PBEsol on HSE06 geometries gives a N interstitial in beta-trisilicon tetranitride (charge 0, spin 1/2, about Cs symmetry, nucleus: N with 3 Si at 1.71 to 1.74 Å, 3.7 Å from the atom with the most spin, mean of 2 alike) a ¹⁴N isotropic hyperfine coupling constant of 5.25 MHz, a ¹⁴N dipolar HFCC A_dip (A∥ = A_iso + 2A_dip) of 1.47 MHz, a ¹⁴N NQCC of -2.12 MHz and a local spin population from Voronoi analysis of 0.027 electrons.